First-principles data

| Formula | Space group | Method | Theoretical band gap [eV] | experimental value |
|---|---|---|---|---|
| Pb₂SiC₃ | P3m1, #156 | HSE03 | 0.0 | - |
| SiO₂ | I4̄2d, #122 | PBEsol0 | 8.5 | SiO2 (phase not stated): band gap 9.0 eV (300 K) |